We ran HISS on an O vacancy in amorphous Sn-Zn oxide (Sn:Zn = 1:2) (mean over sites) (remark: a learned potential made the glass; not checked against measurements) and found that its lowest single-hop barrier (charge +2, the vacancy moves) is 0.59 eV.